| Compound | Space group | System | Functional | Remark | Result |
|---|---|---|---|---|---|
| GeNb<sub>2</sub>O<sub>6</sub> | #15 | conduction electrons | HSE06 + SOC | - | Seebeck coefficient at 300 K (doping 1e+18 per cm³) -662 μV/K; Seebeck coefficient at 300 K (doping 1e+19 per cm³) -464 μV/K; Seebeck coefficient at 300 K (doping 1e+20 per cm³) -269 μV/K; Seebeck coefficient at 300 K (doping 1e+21 per cm³) -99 μV/K |
| CoTiV<sub>4</sub>O<sub>12</sub> (cobalt titanium vanadium oxide) | #5 | - | r2SCAN+U and HSE06 | - | electronic permittivity 4.48; ionic permittivity 18.9; refractive index 2.12; birefringence 0.133; reflectance below the gap 0.129; electronic polarisability 31.2 Å³ per formula unit |
| MgSnF<sub>6</sub> (magnesium hexafluorostannate) | #148 | - | DFT (r2SCAN) | - | formation energy -3.17 eV per atom |
| antiperovskite La<sub>3</sub>PbC | - | - | DFT (r2SCAN) | - | phonon-limited resistivity at 300 K 96.0 μΩ cm |
| ZrTi<sub>2</sub>Ni<sub>9</sub> intermetallic | #166 | conduction electrons | HSE06 + SOC | - | Seebeck coefficient at 600 K (doping 1e+18 per cm³) 3 μV/K; Seebeck coefficient at 600 K (doping 1e+19 per cm³) 3 μV/K; Seebeck coefficient at 600 K (doping 1e+20 per cm³) 2 μV/K; Seebeck coefficient at 600 K (doping 1e+21 per cm³) -3 μV/K |
| SrYAgS<sub>3</sub> (strontium yttrium silver sulfide) | #12 | - | r2SCAN + SOC | - | undoped conductivity over relaxation time (600 K) 5.8e-05 ×10¹⁸ per Ω m s; undoped conductivity over relaxation time (900 K) 0.0044 ×10¹⁸ per Ω m s |
| Mg3BN3 | P4/mmm | at 300 K | DFT (r2SCAN) | - | cubic forces at classical thermal displacements percent of harmonic 16; four phonon percent of heat carrying phonons scattering 16; tunnelling percent of conductivity 3 |
| CaLaCrSnO<sub>6</sub> | #7 | - | r2SCAN+U and HSE06 | - | strongest infrared line 397 cm-1; strongest infrared line's intensity 927 km/mol; total infrared intensity 8702 km/mol; highest polar longitudinal frequency 718 cm-1 |
| K<sub>2</sub>AgAuTe<sub>2</sub> (potassium silver gold telluride) | #187 | for T = 300 K | r2SCAN+rVV10 | - | frequency below which heat is carried (50%) 29 cm-1; frequency below which heat is carried (90%) 75 cm-1 |
| NaCuO (sodium copper oxide) | #139 | free holes | r2SCAN + SOC | The holes are so heavy that they may hop rather than move in bands, which the calculation assumes | Seebeck coefficient at 300 K (doping 1e+18 per cm³) 723 μV/K; Seebeck coefficient at 300 K (doping 1e+19 per cm³) 525 μV/K; Seebeck coefficient at 300 K (doping 1e+20 per cm³) 333 μV/K; Seebeck coefficient at 300 K (doping 1e+21 per cm³) 169 μV/K |
| Ba<sub>2</sub>CuF<sub>6</sub> (barium copper fluoride) | #64 | - | DFT (r2SCAN) | - | thermal pressure at 300 K (a) 3.6 MPa/K; thermal pressure at 300 K (b) 5.1 MPa/K; thermal pressure at 300 K (c) 4.7 MPa/K |
| Y(SeO<sub>3</sub>)F | #11 | conduction electrons | r2SCAN + SOC | - | Seebeck coefficient at 300 K (doping 1e+18 per cm³) -592 μV/K; Seebeck coefficient at 300 K (doping 1e+19 per cm³) -395 μV/K; Seebeck coefficient at 300 K (doping 1e+20 per cm³) -204 μV/K; Seebeck coefficient at 300 K (doping 1e+21 per cm³) -63 μV/K |